PtS2Sc6 (P-62m, No. 189); hybrid DFT (HSE06); ΔH_f: -1.1 eV atom⁻¹
GaGePt (F-43m, No. 216), (110) surface plane, 8.4 Å film; r2SCAN+SOC; workfunction: 4.9 eV